At the dielectric-dependent r²SCAN hybrid on r²SCAN geometries level, V replacing Si at a full screw dislocation in SiC in F$\bar{4}$3m, No. 216 (Burgers vector 1/2⟨110⟩, line along ⟨110⟩, core structure: glide set, reconstructed with a double period, one defect per 12.3 Å of line) (remark: the same calculation in r2SCAN missed its lab check in Si) shows an E$_b$ to the dislocation (E$_b$ > 0 attractive), E$_F$ at midgap, q$_{core}$ = 0, q$_{bulk}$ = +1 of 1.18 eV. According to HSE06 on r²SCAN geometries, S on Ge's site at the 90° Shockley partial in Ge in Fd-3m (Burgers vector 1/6⟨112⟩, line along ⟨110⟩, glide plane (111), core structure: glide set, with the double-period reconstruction, one defect per 16.1 Å of line) (remark: the same calculation in r2SCAN missed its lab check in Si; an electronic state is unsure) has an E$_b$ to the dislocation (E$_b$ > 0 attractive), E$_F$ at midgap, q$_{core}$ = 0, q$_{bulk}$ = +1 of 1.49 eV and a defect–dislocation binding energy for q = 0, positive for attraction of 1.54 eV. At the HSE06 on r²SCAN geometries level, Pd on Si's site at the 90° Shockley partial in Si in Fd-3m (Burgers vector 1/6⟨112⟩, line along ⟨110⟩, glide plane (111), core structure: glide set, with the double-period reconstruction, one defect per 15.4 Å of line) (remark: the same calculation in r2SCAN missed its lab check) shows a segregation energy to the dislocation with E$_F$ at VBM + 0.09 eV, sign chosen so that positive means attraction of 1.05 eV and a segregation energy to the dislocation with E$_F$ at VBM + 0.97 eV, sign chosen so that positive means attraction of 1.40 eV. At the r²SCAN level, Ga-site Y at an a-type TED in GaN in P6$_3$mc, No. 186 (Burgers vector 1/3⟨11-20⟩, line along [0001], glide plane (1-100), core structure: 8 ring, one defect per 10.4 Å of line) (remark: this method missed its lab check in Si; the clean core has a lower form, which was corrected for; the core shifts or is rebuilt, so it depends on the defects' spacing) shows a defect–dislocation binding energy for q = 0, positive for attraction of 3.14 eV. According to HSE06 on r²SCAN geometries, tin on the indium sublattice at the P-core 30° Shockley partial dislocation in InP in F$\bar{4}$3m, No. 216 (Burgers vector 1/6⟨112⟩, line along ⟨110⟩, glide plane (111), core structure: glide set, with its core atoms paired along the line, one defect per 16.7 Å of line) (remark: the same calculation in r2SCAN missed its lab check in Si; only the best place tried, as it's hardly bound or is repelled; includes the potential of a charged line, which depends on the cell) has a defect–dislocation binding energy for q = +1, positive for attraction of 0.02 eV. According to HSE06 on r²SCAN geometries, Ga-site In impurity at the Lomer edge dislocation with P core in GaP in F$\bar{4}$3m, No. 216 (Burgers vector 1/2⟨110⟩, line along ⟨110⟩, glide plane (001), core structure: 5/7 ring, one defect per 15.4 Å of line) (remark: the same calculation in r2SCAN missed its lab check in Si; the crystal between the cell's cores is strongly sheared) has a defect–dislocation binding energy for q = 0, positive for attraction of 0.63 eV. At the r²SCAN level, C interstitial at the 30° Shockley partial dislocation in C in Fd$\bar{3}$m, No. 227 (Burgers vector 1/6⟨112⟩, line along ⟨110⟩, glide plane (111), core structure: glide set, with its core atoms paired along the line, one defect per 10.1 Å of line) (remark: this method missed its lab check in Si) shows a segregation energy to the dislocation with E$_F$ at VBM + 0.07 eV, sign chosen so that positive means attraction of 4.40 eV and a segregation energy to the dislocation with E$_F$ at VBM + 4.16 eV, sign chosen so that positive means attraction of 5.64 eV. According to r²SCAN, P on As's site at the As core of the Lomer edge dislocation in GaAs in F-43m (Burgers vector 1/2⟨110⟩, line along ⟨110⟩, glide plane (001), core structure: 5/7 ring, one defect per 16.0 Å of line) (remark: this method missed its lab check in Si; the clean dislocation would itself be charged; the crystal between the cell's cores is strongly sheared) has a defect–dislocation binding energy for q = 0, positive for attraction of 0.30 eV.